First-principles data

r²SCAN predicts that In₄NbMoS₄ (Pm) (wavelength: 633, thickness: 10) has a smallest principal value of ħω_p of 2.59 eV, a spectral reflectance at 633 nm of 58 %, a plasmonic FOM (−Re ε/Im ε) at 633 nm of 0.44, a lightness L* of 77, an a* of 6 and a CIELAB b* of 3.
r²SCAN gives CsNb₂Te₄ (Pmm2) a smallest principal value of ħω_p of 0.95 eV, a total solar absorptance of a smooth, flat surface of 69 %, a plasmonic FOM (−Re ε/Im ε) at 633 nm of 0.00, a spectral reflectance at 633 nm of 33 % and a daylight transmittance at a film thickness of 10 nm of 48 %.